Calculated properties

orthorhombic Ba5PuN4F2 in Amm2 by r2SCAN => minimum Pu–N interatomic distance 2.20 Å, minimum Ba–N interatomic distance 2.55 Å, minimum Ba–F interatomic distance 2.72 Å
Mg2In8Sn in C2/m by r2SCAN => In–In nearest-neighbor distance 2.96 Å, minimum Mg–In interatomic distance 3.01 Å, minimum In–Sn interatomic distance 3.05 Å
orthorhombic Y3Mg4Ag4 in Immm by r2SCAN => minimum Mg–Ag interatomic distance 2.73 Å, minimum Y–Ag interatomic distance 3.05 Å
RbYPuBr6 in P-31c by r²SCAN+rVV10 => minimum Y–Br interatomic distance 2.81 Å, minimum Pu–Br interatomic distance 2.99 Å, minimum Rb–Br interatomic distance 3.36 Å
tetragonal EuIr2Si2 in I4/mmm by r2SCAN => minimum Ir–Si interatomic distance 2.40 Å, minimum Eu–Si interatomic distance 3.18 Å
tetragonal Y2NpO6 in P4_2/mnm by r²SCAN+U => minimum Np–O interatomic distance 2.07 Å, minimum Y–O interatomic distance 2.25 Å
triclinic CsRhF4 in P-1 by r2SCAN => minimum Rh–F interatomic distance 1.93 Å, minimum Cs–F interatomic distance 3.07 Å
cubic CrFe4Rh in F-43m by r2SCAN => Fe–Fe nearest-neighbor distance 2.37 Å, minimum Cr–Fe interatomic distance 2.79 Å, minimum Fe–Rh interatomic distance 2.79 Å
orthorhombic Cs2CuMgCl5 in Cmc2_1 by r²SCAN+rVV10 => minimum Cu–Cl interatomic distance 2.22 Å, minimum Mg–Cl interatomic distance 2.40 Å, minimum Cs–Cl interatomic distance 3.34 Å
orthorhombic Na2PuF6 in Immm by r²SCAN+U => minimum Pu–F interatomic distance 2.19 Å, minimum Na–F interatomic distance 2.36 Å
monoclinic NaCa2LaS4 in P2/m by r2SCAN => minimum Ca–S interatomic distance 2.83 Å, minimum La–S interatomic distance 2.86 Å, minimum Na–S interatomic distance 2.88 Å
orthorhombic Sr4Y2Cu4Fe2O15 in Fmmm by r²SCAN+U => minimum Fe–O interatomic distance 1.83 Å, minimum Cu–O interatomic distance 1.92 Å, minimum Y–O interatomic distance 2.33 Å, minimum Sr–O interatomic distance 2.60 Å
orthorhombic Hf6Co5Ru in Immm by r2SCAN => minimum Hf–Co interatomic distance 2.74 Å, minimum Hf–Ru interatomic distance 2.76 Å
monoclinic Sr2Mg5Zn4 in C2/m by r2SCAN => Zn–Zn nearest-neighbor distance 2.42 Å, minimum Mg–Zn interatomic distance 2.71 Å, minimum Sr–Zn interatomic distance 3.28 Å
tetragonal ScHf2ZnN in P4/mmm by r2SCAN => minimum Sc–N interatomic distance 2.17 Å, minimum Hf–N interatomic distance 2.19 Å, minimum Hf–Zn interatomic distance 3.08 Å
triclinic LiBiCuO3 in P-1 by r2SCAN => minimum Cu–O interatomic distance 1.92 Å, minimum Li–O interatomic distance 1.94 Å, minimum Bi–O interatomic distance 2.10 Å